Calculated properties

We ran r2SCAN+U on MoFeSbO6 (P4_2nm, tetragonal) and found that its average net Bader charge per Fe atom is 1.55 e, its average net Bader charge per Mo atom is 2.70 e, its average net Bader charge per Sb atom is 3.07 e and its average net Bader charge per O atom is -1.22 e. We ran r²SCAN on CuPdYGe2 (I-4m2, tetragonal) and found that its EFG V_zz (Y) is 0.76 ×10²¹ V/m², its EFG asymmetry parameter η at the Y site is 0.00, its EFG V_zz (Pd) is -0.21 ×10²¹ V/m², its EFG asymmetry parameter η at the Pd site is 0.00, its absolute value of the nuclear quadrupole coupling constant of palladium is 3.37 MHz and its highest ν_NQR(Pd) is 1.01 MHz. When LaBaKBr6 (P-31c, trigonal) is calculated with r2SCAN+rVV10 shifted to the HSE06 gap, the absorption threshold for vertical transitions at α = 1 μm⁻¹ is 5.75 eV, the theoretical absorption threshold measured from the band-gap energy is 0.19 eV, the absorption threshold for vertical transitions at α = 10 μm⁻¹ is 5.89 eV, the direct absorption coefficient at 589 nm is 0.00 per μm and the ideal solar cell efficiency for a 0.5 μm thick absorber with direct absorption only is 0.0 %. We ran r2SCAN+rVV10 on OsRb2Br4Cl2 (C2/m, monoclinic) and found that its antiferromagnetic-to-paramagnetic transition temperature is 45 K, its magnetic ordering temperature in the mean-field approximation is 64 K, its Weiss temperature θ_W is -71 K, its spin-wave bandwidth is 17 meV, its fastest spin-wave speed is 13 km s⁻¹ and its smallest spin wave velocity is 6.5 km s⁻¹. We ran r²SCAN on SrPdCuGa2 (I-4m2) and found that its real relative permittivity (n² − k²) at 633 nm is -10 and its imaginary dielectric function ε_2(633 nm) is 14. When Ga2Hf2Sc (P4/mbm, tetragonal) is calculated with r²SCAN, the compression modulus is 115 GPa. When Ni7GeSb2P2 (I4/mmm, tetragonal) is calculated with r²SCAN, the DOS at E_F is 0.41 per eV per atom. We ran r²SCAN on Zn2Nb3Ti2 (C2/m, monoclinic) and found that its formation energy per atom is -0.1 eV per atom. When the Mössbauer hyperfine parameters of 237Np in Np2AcNa3Te6 (C2/m, monoclinic) is calculated with r2SCAN+rVV10, the neptunium isomer shift referenced to NpAl2 is 25 mm/s. When C16H17NO3S2 (P-1, triclinic) is calculated with r2SCAN+rVV10, the average Bader volume of C is 9.0 Å^3, the average Bader volume of H is 6.3 Å^3, the average Bader volume of O is 15.6 Å^3, the average Bader volume of N is 11.2 Å^3 and the average Bader volume of S is 29.2 Å^3. We ran r²SCAN on Al5GaRh6 (Cmmm, orthorhombic) and found that its distance between the nearest rhodium and aluminum atoms is 2.57 Å and its distance between the nearest rhodium and gallium atoms is 2.58 Å. We ran r²SCAN on Zn2HfSi (P4/mmm, tetragonal) and found that its unscreened Drude plasma energy is 6.32 eV, its minimum unscreened ħω_p over polarizations is 5.60 eV, its lowest plasmon energy is 16.58 eV, its solar absorptivity of the opaque material is 41 %, its visible transmittance T_vis at a film thickness of 10 nm is 21 % and its width of the energy range where the principal components of Re ε differ in sign is 0.00 eV.